Simulation summary

Formula  Case  Method  Remark  Mean energy of the lowest Ti d resonance in the minority spin channel of the conduction band relative to the VBM [eV]  Onset of the lowest minority-spin Ti d-derived states in the conduction band above the VBM [eV]  top of the lowest spin-minority Ti d-derived band in the CB, measured from the VBM [eV]  Occupancy of the lowest-energy minority-spin Ti d-like state in the CB [%]  Ti-projected weight of the lowest spin-minority Ti d state in the conduction band [%]
heavily doped β-Ga2O3 (C2/m) in which Ti occupies 1.67% of the Ga positions (N_Ti = 6.3×10²⁰ cm⁻³)  neutral dopants periodically arranged on sites with 6-fold oxygen coordination, undoped lattice constants from r2SCAN, SOC omitted  LAK on r²SCAN geometries  not checked against measurements; dopant states pin the Fermi level, so the carrier count is an estimate  5.31  5.20  5.40  0.0  76